Boltzmann equation in r2SCAN gives Ca2BeSi2O7 [P-421m] a relative coherence contribution to the lattice thermal conductivity at room temperature (BTE, r2SCAN) of 18.83 %, a max-to-min anisotropy ratio of the phonon thermal conductivity at room temperature from r²SCAN BTE calculations of 1.42, a r2SCAN phonon thermal conductivity κ_ph in the direction of poorest heat conduction at room temperature of 2.74 W/m·K, a mean relative spectral width of the phonon modes at room temperature from Boltzmann transport theory at the r²SCAN level of 2.54 % and an average lattice thermal conductivity at room temperature from the Boltzmann transport equation with r2SCAN of 3.51 W/m·K. DFT-r2SCAN gives Co2P [Pnma] a modulus of elasticity in shear of 87 GPa and a Young's modulus of 229 GPa. DFT-r2SCAN predicts that Pd6Ag3Sn [P2/m] has a magnetization M of 0.00 μB/atom. DFT-r2SCAN gives ZrMo7 [P4/mmm] a middle principal plasma frequency normalised by the highest of 1, a solar-weighted absorptance of a planar surface of 33 %, a visible light transmission (VLT) at 10 nm film thickness of 13 %, a Q_LSP (−ε′/ε″) at 633 nm of 0.12, a reflectivity at 633 nm of 63 % and a reflectivity difference ΔR between polarisations at λ = 633 nm of 2 points. DFT-HSE06 predicts that MgCd2S3 [Cmc21] (remark: without LO-TO splitting) has a highest-frequency Γ mode without LO–TO splitting of 337 cm^-1. r2SCAN, with independent particles predicts that SnGe3 [P-4m2] has an optical constant k of the film at 193 nm of 2.43 and an optical constant n of the film at a wavelength of 193 nm of 0.80. r2SCAN, with independent particles predicts that Ba2Zn2Ge3 [C2/m] has an optical constant k of the film at 193 nm of 1.82 and an optical constant n of the film at a wavelength of 193 nm of 0.92. Ziman's formula (on r2SCAN's electron-phonon coupling, with PBEsol's spin-orbit correction) predicts that CaZr2Ir2 [I4/mmm] (spin-orbit: if heavy) has a d ln ρ_e-ph/dT at room temperature (r2SCAN, SOC-corrected where applicable) of 0.354 % per K. HSE06 with spin-orbit coupling predicts that In2HfS3 [P21/m] has an E_inv (HSE06, negative for inverted bands) of 0.91 eV, a bandgap calculated using HSE06 with SOC of 0.23 eV and a HSE06 topological band gap of 0.00 eV. DFT-r2SCAN gives the (310) Zr4MoN4 surface [I4/m] a work function Φ of 2.63 eV. r2SCAN+D4 with independent particles and HSE06's gap gives Sb3AsTe6 [Cm] a difference in optical absorption threshold between polarizations of 0.05 eV, a photovoltaic efficiency limit for an absorber thickness of 500 nm of 17.3 %, an ε_∞ (IPA) of 38.45 and an α at λ = 589 nm of 111.26 per μm. r2SCANh predicts that gallium arsenate [C2221] (remark: without LO-TO splitting) has a highest-frequency Γ mode without LO–TO splitting of 981 cm^-1. r2SCAN+rVV10 predicts that Ca4Al2Si2O11 [C2/c] has a magnetization M of 0.00 μB/atom. HSE06, on the structure from r2SCANh, of the electrons alone, at long wavelengths gives LiTaO2 [P63/mmc] a HSE06 refractive index of 2.675 and a HSE06 birefringence of 1.132. Boltzmann equation in r2SCAN gives InGeO3 [P-31m] a relative coherence contribution to the lattice thermal conductivity at room temperature (BTE, r2SCAN) of 1.15 %, a max-to-min anisotropy ratio of the phonon thermal conductivity at room temperature from r²SCAN BTE calculations of 1.35, a lattice contribution to the thermal conductivity along the least conducting axis at room temperature, calculated by solving the BTE with the r²SCAN functional of 16.73 W/m·K, a mean relative spectral width of the phonon modes at room temperature from Boltzmann transport theory at the r²SCAN level of 1.17 % and an average lattice thermal conductivity at room temperature from the Boltzmann transport equation with r2SCAN of 20.62 W/m·K. a photodiode's simulation (drift-diffusion, with HSE06's gap and AMSET on r2SCAN's bands) predicts that delafossite CuScO2 [R-3m] (remark: for evenly absorbed light, since the calculation absorbs none) has a photodiode cut-off frequency of 1.14 GHz and a saturation photocurrent density of 254.2 A/cm². r2SCAN+rVV10 gives Sr4Ti3O10 [I4/mmm] a modulus of elasticity in shear of 102 GPa and a Young's modulus of 253 GPa. DFT-r2SCAN gives Sc4Bi3Se [Cmmm] a calculated E_gap of 0.00 eV. an optimally tuned hybrid (PBE-based, with a spin-orbit correction) predicts that LuInO3 [R-3] has a calculated energy difference ΔE_g between the smallest direct and fundamental band gaps using the optimally tuned (OT) hybrid of 0.12 eV. DFT-r2SCAN predicts that FeCo2 [P4/mmm] has a crystal density of 8.54 g/cc, an energy relative to competing phases of 11 meV atom⁻¹, an E_coh per atom of 4.84 eV/atom and a Fermi-level density of states of 0.72 per eV per atom. G₀W₀@r2SCAN predicts that Ti2Ag [I4/mmm] has a hot-electron lifetime at 2 eV (G0W0) of 3.4 fs, a λ_IMFP of electrons at an energy of 2 eV (G0W0) of 1.1 nm, a λ_IMFP of electrons at an energy of 5 eV (G0W0) of 0.6 nm, an inelastic lifetime τ of 2 eV holes in the G0W0 approximation of 3.9 fs and a hot-hole inelastic mean free path λ_h at 2 eV from one-shot GW of 1.3 nm. phonons at Γ and the response to a field (r2SCAN+rVV10) predicts that Cs2Cd2S3 [C2/m] has a static dielectric constant ε_s (AMSET input) of 10.5 and an effective energy of the polar optical phonons of 22 meV. r2SCAN, with independent particles gives Pd2Te [Pnma] an optical constant k of the film at 365 nm of 2.17 and an optical constant n of the film at a wavelength of 365 nm of 2.14. As measured, ZrTe5 (Cmcm) has a density of 6.102 g/cm³ (X-ray lattice constants). rev-vdW-DF2 predicts that zirconium pentatelluride [Cmcm] has a crystal density of 6.03 g/cc, an energy relative to competing phases of -6 meV atom⁻¹ and a Fermi-level density of states of 0.05 per eV per atom. DFT-HSE06 predicts that copper(I) oxide [Pn-3m] has a magnetization M of 0.00 μB/atom. DFT-HSE06 gives AgAsO2 [Pbca] a calculated smallest direct band-gap energy E_g,dir of 3.19 eV. DFT-r2SCAN gives Zr3SnO8 [P-1] a crystal density of 6.07 g/cc, an energy relative to competing phases of 41 meV atom⁻¹ and an E_coh per atom of 6.82 eV/atom. r2SCAN+rVV10 predicts that Ag2HgGeTe2Se2 [C2] has a magnetization M of 0.00 μB/atom. DFT-r2SCAN predicts that Cu2ZnSiSe3S [Cm] has a crystal density of 5.02 g/cc, an energy relative to competing phases of 9 meV atom⁻¹ and an E_coh per atom of 3.59 eV/atom. DFT-r2SCAN predicts that SrIr2GaSi [P4/nmm] has a magnetization M of 0.00 μB/atom. DFT-r2SCAN gives the (013) Ba2YCu2CoO7 surface [Pmmm] a work function Φ of 4.39 eV. DFT-r2SCAN predicts that Sr3Cu4 [Cmcm] has a modulus of elasticity in shear of 18 GPa and a Young's modulus of 47 GPa.